crystal, space group, theory, remark, result
NpBr₄Cl₂, "P1̄, no. 2", r²SCAN+rVV10, -, calculated band gap 1.27 eV
AgTa(AsO₄)₂, "P3̄m1, no. 164", DFT (r2SCAN), -, r2SCAN gap without the coupling 3.39 eV
Sc2MgIr, P4/mmm, DFT (r2SCAN), -, field gradient Vzz (Sc) 1.16 ×10²¹ V/m²; field gradient's asymmetry (Sc) 0.00; quadrupole coupling size (Sc) 6.18 MHz; highest NQR line (Sc) 1.32 MHz; field gradient Vzz (Mg) 0.78 ×10²¹ V/m²; field gradient's asymmetry (Mg) 0.00
AgIr₅S₈, "F4̄3m, no. 216", DFT (r2SCAN), "metallic, and in good metals electrons carry most of the heat", bulk over shear modulus 4.39; longitudinal sound speed 4.43 km/s; transverse sound speed 1.85 km/s; mean sound speed 2.09 km/s; Debye temperature 239 K; minimum lattice thermal conductivity 0.66 W/(m K)
Sc₆IrGa₅, "Cmmm, no. 65", DFT (r2SCAN), -, resistivity times mean free path along worst axis 40.2 ×10⁻¹⁶ Ω m²
Hf2Ir2Au, P4/mbm, DFT (r2SCAN), -, resistivity times mean free path along worst axis 18.5 ×10⁻¹⁶ Ω m²
Sr₂CaPd₄Sn₃, "P4̄m2, no. 115", DFT (r2SCAN), -, states at the Fermi level per eV per atom of its element (Sr 4d) 0.55; states at the Fermi level per eV per atom of its element (Ca 3d) 0.38; states at the Fermi level per eV per atom of its element (Pd 4d) 0.28; states at the Fermi level per eV per atom of its element (Sn 5s) 0.043; states at the Fermi level per eV per atom of its element (Sn 5p) 0.77
Ti₂Ir₂Au, "P4/mbm, no. 127", DFT (r2SCAN), -, mean interband ε2 from 800 to 2500 nm 36